P-for-Ni substitution in amorphous Ni50Ta50, mean value over the sites sampled | PBEsol on r2SCAN geometries (remark: the same calculation in r2SCAN missed its lab check; a learned potential made the glass; only 2 sites gave a value; sites were chosen for an easy hop of the host's atom) | activation energy of the vacancy hop relative to Ni's own (barrier difference less binding): -0.65 eV
Ga on Ni's site in amorphous Ni50Ta50, mean over sites | r2SCAN meta-GGA (remark: this method missed its lab check; a learned potential made the glass; only 2 sites gave a value; sites were chosen for an easy hop of the host's atom) | activation energy of the vacancy hop relative to Ni's own (barrier difference less binding): 0.01 eV